Within r2SCAN+rVV10, an isolated slab with 6 metal-atom layers built from bulk P42/nmc HfO2 in the (001) orientation (clean surfaces, biaxial strain ε = +3%, indices of the 3.6 × 3.6 × 5.2 Å bulk cell) (remark: not checked against measurements; it may have no barrier to the lower form; only metastable; the k-mesh can miss a band edge) is found to have an ionisation energy (mean of both faces) of 7.41 eV, an electron affinity (mean of both faces) of 3.05 eV and a calculated band gap (counting any surface states) of 4.36 eV. an isolated slab of 10 cation layers cleaved from bulk rutile TiO2 (P42/mnm) along the (001) plane (2×2 cell, 4 × (O → 2 F) on each face, 84 Å² cell) was studied in one-shot HSE06 on r2SCAN+rVV10 orbitals and geometries (remark: not checked against measurements; the k-mesh can miss a band edge), where its ionisation energy (mean of both faces) equals 9.44 eV. Within r2SCAN+rVV10, a freestanding ZrO2 membrane with (010) faces and 5 cation layers, derived from the monoclinic P21/c polymorph (clean slab) (remark: the same calculation in HSE06 missed its lab check; the k-mesh can miss a band edge) is found to have an ionisation energy (from the bulk band edge, mean of both faces) of 8.07 eV. a Pca2_1 ZrO2 (001) slab in vacuum (6 cation layers) (1×2 slab, polar direction c, coverage of 2 OH⁻ (positive face) and 2 H⁺ (negative face) per 53 Å² cell, 1 substitutional Hf per cell on the Zr sublattice in the negative face's first cation plane) was studied in r2SCAN+rVV10 (remark: not checked against measurements; sensitive to the arrangement of H; the k-mesh can miss a band edge), where its ionisation energy (polarization's positive face) equals 6.80 eV, its ionisation energy (polarization's negative face) equals 5.90 eV, its electron affinity (polarization's positive face) equals 2.66 eV, its electron affinity (polarization's negative face) equals 1.75 eV and its calculated band gap (counting any surface states) equals 4.15 eV.